{"formula": "Sc₅GaN₆", "sg": "No. 12", "xc": "vdW-DF2", "hole mass (harmonic mean over directions) [m_e]": 0.365}